| crystal | space group | system | method | remark | result | observed |
|---|---|---|---|---|---|---|
| rhombohedral Mn6Co3Sn7 | No. 166 | - | r²SCAN | - | net magnetic moment μ 0.01 μ_B/atom | - |
| triclinic C5H4 | No. 1 | (1 0 0) surface plane | r²SCAN+rVV10 | - | surface energy σ 0.10 J/m2 | - |
| TaMn7Ni8As8 | R3m | - | r²SCAN | - | enthalpy of formation -0.39 eV atom⁻¹ | - |
| 2H-BaCoO3 | P63/mmc | - | a test of r²SCAN+U's magnetic order (no splitting calculated) | - | HSE06-calculated average altermagnetic (AM) splitting of opposite-spin bands 0.000 eV | - |
| tetragonal KAu2As | No. 122 | - | r²SCAN+rVV10 | - | enthalpy of formation -0.25 eV atom⁻¹ | - |
| trigonal Ni2In2O5 | No. 164 | - | r²SCAN+U | - | maximum local moment m_max 1.69 Bohr magnetons; magnetization 0.00 T; energy gain of the FM state over the most stable alternative spin configuration -46 meV per magnetic atom | - |
| cubic thallium hexafluorosilicate | No. 225 | - | r²SCAN+rVV10 | - | crystallographic density D_x 6.31 g/cm³; E_compound − E_competing phases 7 meV atom⁻¹; cohesive energy (E_coh) 4.51 eV atom⁻¹ | density 5.72 g/cm³ |
| monoclinic Sr2FeCo3Si4 | No. 8 | - | r²SCAN | - | enthalpy of formation -0.40 eV atom⁻¹ | - |
| tetragonal Ni3BiN | No. 119 | - | r²SCAN+rVV10 | the magnetic order is undecided | net magnetic moment μ 0.09 μ_B/atom | - |
| rhombohedral LiCa2CuSeS2 | No. 166 | - | r²SCAN | - | volume 20.2 Å^3/atom | - |
| monoclinic Tl2Hg3Cd5Te9 | No. 8 | - | r²SCAN+rVV10 | - | net magnetic moment μ 0.00 μ_B/atom | - |
| Sc3InN4 | Cmmm | - | r²SCAN | - | enthalpy of formation -1.59 eV atom⁻¹ | - |